monoclinic Nb7As4 [No. 12], r2SCAN-optimized geometry with lattice parameters b < c < a by LAK + Boltzmann transport with a constant relaxation time (remark: the same calculation in r2SCAN missed its lab check on Hall coefficients for a constant mean free path; a component's sign depends on the scattering that is assumed) -> 295 K ordinary Hall coeff. (low field, avg. over directions, − for electrons, + for holes) -3.03 ×10⁻¹⁰ m³/C
CoSi2 [Fm-3m], free-standing 0.61 nm thick (111) film, 6 atomic layers, both faces Si-terminated and cut 0.77 Å above the next Co layer, with 8.2 F atoms/nm² adsorbed in an ordered layer on the top face by RPBE on rescaled r²SCAN geometries (remark: this method missed its lab check on elements' work functions; may not be converged in k-points) -> work function Φ averaged over both faces 5.44 eV